DFT results

the reaction CH3OH* + Br* → CH3O* + HBr* on Mo(321) precovered with 6.3 Br per nm², 1.11 nm² cell
functional: optB88-vdW//rev-vdW-DF2
remark: the same calculation in rev-vdW-DF2 missed its lab check on clean surfaces' barriers
barrier height from the separately adsorbed reactants: 0.74 eV
activation barrier for the back reaction starting from separately adsorbed products: 0.12 eV

reaction Rh(C2H4)2(acac)* + O* → Rh(CH3C(O)CHC(CH2)O)(C2H4)2* + OH* on Rh(100), acac: acetylacetonate
functional: rev-vdW-DF2
remark: this method missed its lab check
barrier height from the separately adsorbed reactants: 0.94 eV

reaction Ir(MeCp)* + H* → Ir* + MeCpH* on Ir(100), MeCpH: 1-methylcyclopentadiene
functional: r²SCAN+rVV10//rev-vdW-DF2
remark: the same calculation in rev-vdW-DF2 missed its lab check; only an estimate, as no saddle converged
barrier height from the separately adsorbed reactants: 2.12 eV